Simulation summary

According to DFT-r2SCAN, orthorhombic ZrVW [Imma] has a volume of 17.5 Å³ per atom. According to DFT-r2SCAN, Ge3Si4C3 [R3m] has a volume of 15.0 Å³ per atom. According to r²SCAN+D3(BJ), rhombohedral In3Te4 [R-3m] (-1.6% [1-100] uniaxial strain) has a volume of 30.8 Å³ per atom. At the DFT-r2SCAN level, hexagonal Pd3Al [P6_3/mmc] shows a volume of 14.5 Å³ per atom. According to DFT (LDA), hexagonal Y5Ge3 [P6_3/mcm] (pressure: 1.5 GPa) has a volume of 23.2 Å³ per atom. According to DFT-PBEsol, tetragonal ZrTiZnGa [I-4m2] has a volume of 16.5 Å³ per atom. At the DFT-PBEsol level, Ni5Si [Cmmm] shows a volume of 10.4 Å³ per atom. According to EAM (force field), orthorhombic Fe7Ni [Pmmm] has a volume of 11.5 Å³ per atom. According to PET-OMat-S (machine-learned potential), orthorhombic ordered Cd0.25Mg0.5Zn0.25Te [Pmm2] has a volume of 33.7 Å³ per atom. According to DFT-PBEsol, tetragonal LaSr3Pd [I4mm] has a volume of 41.6 Å³ per atom. According to DFT-PBEsol, orthorhombic CuCrO4 [Cmcm] (-0.8% [100] uniaxial strain) (remark: doubtful: this method may have relaxed the cell to another structure than the given one) has a volume of 11.5 Å³ per atom. According to MACE-MPA-0 (machine-learned potential), Sr2Ni2SnSi3 [Cm] (-1.5% uniaxial strain along [100]) has a volume of 19.9 Å³ per atom. At the MACE-MPA-0 (machine-learned potential) level, Ca2ScBiO6 [Fm-3m] shows a volume of 14.2 Å³ per atom. At the DFT-PBEsol level, trigonal CdZn2BiSb [P-3m1] (ε_biax = -1.5% in the (0001) plane) shows a volume of 23.7 Å³ per atom. According to DFT-r2SCAN, Y3Pt2Ni3 [P-62m] has a volume of 18.4 Å³ per atom. According to DFT-PBEsol, monoclinic Pb2YNbO6 [C2/m] has a volume of 14.1 Å³ per atom.